When AuMg4 (space group No. 139) is calculated with DFT-HSE06, the heat of formation is -0.2 eV atom⁻¹. We ran r2SCAN+SOC on AgAu2TeSe3I (space group No. 8) and found that its atomic volume is 29 Å3/atom. We ran DFT-PBEsol on NbN (space group No. 189) and found that its electronic DOS in a window of about ±0.4 eV centered on the Fermi energy is 0.171 states/eV per atom and its highest zone-center phonon frequency of the computed cell is 675.2 cm^-1. When Zr2SbS (space group No. 160) is calculated with DFT-r2SCAN, the computed electronic band gap is 0.0 eV. When MgZr2In (space group No. 69) is calculated with DFT-PBEsol (remark: doubtful: the cell and its end members may not have kept one structure), the energy of mixing ΔE_mix (reference states: MgZr3 and MgIn3, both in space group I4/mmm) is -200.9 meV atom⁻¹. We ran DFT-r2SCAN on MoW5Ru2C2N2 (space group No. 5) and found that its computed electronic band gap is 0.0 eV. We ran DFT-PBEsol on SrCaCl2Br2 (space group No. 2) and found that its electron effective mass m* is 0.36 mₑ. We ran rVV10 on C2BrNO (space group No. 2) and found that its G_H is 4.05 GPa, its VRH Young's modulus is 10.60 GPa and its ν_VRH is 0.307. When Cd4SnSiO8 (space group P2/m) is calculated with DFT-HSE06, the atomic volume is 12 Å3/atom. When Zn2GeSiAs4 (space group I-4) is calculated with PET-OMAD-S+D3(BJ) (machine-learned potential), the wavenumber of the lowest-lying optical phonon at the Brillouin zone centre (negative if imaginary) is 67.00 cm^-1, the orientation-averaged phonon thermal conductivity at 300 K is 17.86 W/m-K, the κ_L perpendicular to c at 300 K is 18.50 W/m-K, the c-axis κ_lat at 300 K is 16.59 W/m-K and the lattice thermal conductivity (κ_xx + κ_yy + κ_zz)/3 at 300 K with one isotope per element is 18.42 W/m-K. When CsRbK2Cd4As4 (space group No. 12) (+1.2% [001] uniaxial strain) is calculated with DFT-r2SCAN, the distance from Rb to its farthest first-shell neighbor is 3.896 angstrom and the average transverse strain is -0.321 %. We ran PET-OMat-S (machine-learned potential) on Ni2C (space group No. 140) and found that its wavenumber of the lowest-lying optical phonon at the Brillouin zone centre (negative if imaginary) is -116.1 cm^-1.